Simulation summary

HfZr5N6 (space group C2/m), (1 0 0) slab, film 20.7 angstroms in thickness / PET-OMat-S (machine-learned potential) / surface formation energy 1.23 J m⁻²
yttrium orthotantalate (space group P2_1/c), (0 1 0) slab, film 4.9 angstroms in thickness / MACE-MPA-0 (machine-learned potential) / surface formation energy 0.70 J m⁻²
InGa4P3As2 (space group R3m), (11-20) surface, 6.0 Å film / PBE (remark: doubtful: it includes the strain energy of another functional's geometry) / surface formation energy 0.64 J m⁻²
PtCdPb (space group F-43m), (110) surface, 9.2 Å film / MACE-MPA-0 (machine-learned potential) / surface formation energy 0.53 J m⁻²
Na2S (space group Pnma), (001) surface, 12.5 Å film / PBEsol / surface formation energy 0.41 J m⁻²
GaTaO4 (space group I41/amd), (110) surface, 9.1 Å film / PBEsol / surface formation energy 0.98 J m⁻²
ordered CaSe0.5Te0.5 (space group R-3m), (11-20) slab, film 4.4 angstroms in thickness / PBE / surface formation energy 0.52 J m⁻²
ordered Mg0.6Zn0.4O (space group C2/m), (1 0 0) slab, film 4.3 angstroms in thickness / PBEsol / surface formation energy 2.61 J m⁻²